Calculated properties

formula	case	theory	remark	result
alpha-cristobalite SiO2 (101) surface carrying 4.9 × 10¹⁴ single silanols/cm²	band of the antisymmetric Si-C stretch of CH3 bonded to Si (mixed with the motion of the slab's own bonds; rock of CH3 bonded to Si; 2 modes per cell) at the reacting site before the step O-SiMe3* + AlMe3 → O-AlMe2* + SiMe4 (earlier: SiMe3(NMe2) binds at O-H and loses NMe2 as HNMe2), cell covering 1.6 square nanometres	r2SCAN+rVV10	-	mean bond distance of the stretching bonds 1.859 Å; k_∥ (Cartesian, interatomic, along the bond) 15.3 eV/Å²
Ru(0001) (clean)	band of the symmetric Si-C stretch of CH3 bonded to Ru and Si (one mode per cell) at the reacting site before the step Cl* + SiMe3* → SiMe3Cl (earlier: SiMe3Cl dissociates at its bond to Cl), cell covering 1.0 square nanometres	rev-vdW-DF2	-	mean bond distance of the stretching bonds 1.933 Å
bare Mo(110)	band of the C-C stretch of CH3 bonded to C (mixed with the rock of CH3 bonded to C; the 2nd highest in wavenumber of 3 such; one mode per cell) at the reacting site after the step SiH3(NiPr2) → SiH3* + NiPr2*, 1.1 nm² cell	GGA-PBEsol	the product may have lower forms	mean bond distance of the stretching bonds 1.523 Å
hydroxylated monoclinic HfO2(-111) slab carrying 2.3 bridging and 2.3 terminal OH groups per square nanometer	band of the Hf-F stretch of F bonded to Hf and Mo (mixed with the skeletal bend at Mo bonded to five F and two O; Hf-O stretch of OH bonded to two Hf; the lower in wavenumber of 2 such; one mode per cell) at the reacting site before the step O-MoF5* + H2O → O-MoF4(OH)* + HF (earlier: MoF6 binds at O-H and loses F as HF), cell covering 1.3 square nanometres	rev-vdW-DF2	other bonds also changed, which the equation doesn't show	mean bond distance of the stretching bonds 2.186 Å
β-Si3N4(0001) functionalized with NH2 at 6.0/nm² and NH at 6.0/nm²	band of the N-H stretch of hydrogen-bonded NH2 bonded to Si (the higher in wavenumber of 2 such; one mode per cell) at the reacting site after the step N-HfCl(NH2)2* + NH3 → N-Hf(NH2)3* + HCl (earlier: HfCl4 binds at N-H and loses Cl as HCl, then NH3 replaces the grafted group's Cl with NH2, releasing HCl (twice)), cell covering 1.5 square nanometres	r2SCAN+rVV10	the product may have lower forms	mean bond distance of the stretching bonds 1.023 Å; k_∥ (Cartesian, interatomic, along the bond) 37.4 eV/Å²; hydrogen-to-nitrogen distance in the hydrogen bond 2.16 Å
amorphous InGaZnO4 surface with 6.9 OH groups per nm²	band of the O-H stretch of OH bonded to two Zn (one mode per cell) at the reacting site after the step O-H* + O-AlMe2* → (O)2AlMe* + CH4 (earlier: AlMe3 monomer binds at O-H and loses Me as CH4), cell covering 1.2 square nanometres	r2SCAN+rVV10	one small patch, and a learned potential made the glass; the product may have lower forms	mean bond distance of the stretching bonds 0.967 Å
Rh(111) (clean)	band of the symmetric Rh-O stretch of O bonded to three Rh (one mode per cell) at the reacting site after the step OMe* → O* + CH3* (earlier: OMe is adsorbed alone), cell covering 1.0 square nanometres	r2SCAN+rVV10	the product may have lower forms	mean bond distance of the stretching bonds 1.985 Å; k_∥ (Cartesian, interatomic, along the bond) 8.6 eV/Å²
(110)-oriented silicon with hydrogen surface termination outside the reaction site	band of the Si-H stretch of SiH bonded to three Si (2 modes per cell) beside the reacting site before the step Si2H6(g) → SiH3* + SiH3* (at two bonded surface atoms (bare Ge and bare Ge)), cell covering 1.3 square nanometres	GGA-PBEsol	-	mean bond distance of the stretching bonds 1.510 Å
bare Cu(111)	band of the C-C stretch of CH bonded to two C and Ru (the higher in wavenumber of 2 such; 2 modes per cell) at the reacting site after the step RuCp2 → Ru(C5H5)* + C5H5*, 0.9 nm² cell	rev-vdW-DF2	the product may have lower forms	mean bond distance of the stretching bonds 1.437 Å
hydroxylated α-Al2O3(0001) (15.3 bridging OH/nm²)	band of the C-C stretch of CH2 bonded to C and Ru (mixed with the C-C stretch of CH3 bonded to C; the lower in wavenumber of 2 such; one mode per cell) at the reacting site after the step Ru(dmbd)(CO)3 → Ru(dmbd)(CO)2* + CO (dmbd = 2,3-dimethylbutadiene), cell covering 1.4 square nanometres	GGA-PBEsol	the product may have lower forms	mean bond distance of the stretching bonds 1.440 Å
Ir(111) with a (2×2) O adlayer at quarter-monolayer coverage in fcc hollows	band of the antisymmetric C-H stretch of CH2 bonded to C and Ir (one mode per cell) at the reacting site after the step Pt(MeCp)Me3 → C9H15Pt* + H* (Pt(MeCp)Me3 dissociates at a C-H bond of the ring's methyl), cell covering 1.0 square nanometres	r2SCAN+rVV10	the product may have lower forms	mean bond distance of the stretching bonds 1.092 Å; k_∥ (Cartesian, interatomic, along the bond) 30.3 eV/Å²
Ge(100)-(2×1), with one SH and one H on each dimer, and every SH on the same side of the row	band of the Ge-H stretch of GeH bonded to three Ge (4 modes per cell) at the reacting site before the step S-H* + HfCl4 → S-HfCl3* + HCl, 1.3 nm² cell	GGA-PBEsol	-	mean bond distance of the stretching bonds 1.547 Å
otherwise clean Si0.75Ge0.25(001)-2×1	band of the Si-H stretch of SiH bonded to Ge and two Si (one mode per cell) at the reacting site before the step H* + H* → H2(g) (at the two atoms of one dimer (Si-H and Si-H)), cell covering 2.4 square nanometres	r2SCAN+rVV10	-	mean bond distance of the stretching bonds 1.492 Å; k_∥ (Cartesian, interatomic, along the bond) 16.2 eV/Å²
clean anatase TiO2(101)	band of the Mo-O stretch of O bonded to Mo (one mode per cell) at the reacting site before the step MoO2Cl* → MoO2* + Cl* (earlier: MoO2Cl2 dissociates at its bond to Cl), cell covering 1.2 square nanometres	GGA-PBEsol	-	mean bond distance of the stretching bonds 1.673 Å
AlN(10-10), clean surface	band of the symmetric C-H stretch of CH3 bonded to N (6 modes per cell) at the reacting site after the step Hf(NMe2)4 → Hf(NMe2)3* + NMe2*, cell covering 0.9 square nanometres	GGA-PBEsol	the product may have lower forms	mean bond distance of the stretching bonds 1.112 Å